Compound	Space group	System	Functional	Remark	Result
HfPd2Cu	I4/mmm	(100) surface, 3.9 Å film	PBEsol	-	work function Φ 4.4 eV
CdInSbSe(112̄0) slab	R3m, rhombohedral	11.2 Å film	HSEsol	-	theoretical E_gap 1.4 eV
Au₄Ag₃Sn₂(110) slab	C2/m, monoclinic	7.7 Å film	HSE06	-	work function Φ 4.5 eV
Zr₅AlSn₂	C2/c, monoclinic	neutral antisite Sn on the Zr sublattice (15-fold site), 32-atom cell	HSE06	-	mean density of states in a window of roughly ±0.4 eV centred on EF 0.598 states/eV per atom
K₂TeI₄	I4/mmm, tetragonal	Se substituting for I, 1 in 16	N12-SX	-	theoretical largest gap near EF 1.210 eV; theoretical E_LUMO − E_HOMO 1.031 eV; net spin magnetic moment per cell 1 μ_B; maximum site-projected spin moment 0.392 μ_B
Ru₆Co₆Cu₃Ni	Fmm2, orthorhombic	-	HSE06	doubtful: it includes the strain energy of another functional's geometry	E_mix (ref. Ru₃Co₃Cu₂ and Ru₃Co₃Ni₂, both Pmm2) 6.725 meV atom⁻¹
Hf₂AlN(112̄0) slab	R3̄m, rhombohedral	6.3 Å film	SOGGA	-	mean density of states in a window of roughly ±0.2 eV centred on EF 0.579 states/eV per atom
BaRhBiO₆(112̄0) slab	P312, trigonal	10.8 Å film	BEEF-vdW	-	valence band maximum below the vacuum level 6.3 eV
Li₂S (dilithium sulfide)	Pnma, orthorhombic	neutral Li vacancy (3-fold site), 48-atom cell	optPBE-vdW	-	theoretical largest gap near EF 4.160 eV; theoretical E_LUMO − E_HOMO 0.000 eV
Sc₂Zr₃Co₂	P1̄, triclinic	-	WC	-	mean density of states in a window of roughly ±0.4 eV centred on EF 1.166 states/eV per atom
ScPt₂Si(110) slab	Cmcm, orthorhombic	10.3 Å film	mBEEF	-	mean density of states in a window of roughly ±0.2 eV centred on EF 0.362 states/eV per atom
CoVO4	C2/m	Ti substituting for V, 1 in 6	r2SCAN	-	net spin magnetic moment per cell 1 μ_B; maximum site-projected spin moment 0.706 μ_B